DFT results

Formula, Symmetry, Method, Remark, Result
t-ZrO2(100)/loellingite iron diarsenide (010), -, r2SCAN+rVV10, -, W_sep 0.391 J/m2; shortest interatomic distance across the interface 1.82 Å; interface dipole -1.96 eV
face-centered cubic palladium(111)/monoclinic scandium niobate (110), -, r2SCAN+rVV10, this method failed a lab check: work of separation, W_sep 1.16 J/m2
1L tungsten disulfide in contact with lead(100), -, r2SCAN+rVV10, -, unrelaxed work of separation W_sep 0.346 J/m2; interfacial spacing 3.32 Å; contact work function 3.98 eV; vacuum level shift on adding the 2D layer 0.338 eV
rhombohedral Ba3Ta2O8, R-3m, DD-r2SCANH with spin-orbit coupling, -, computed Eg 7.51 eV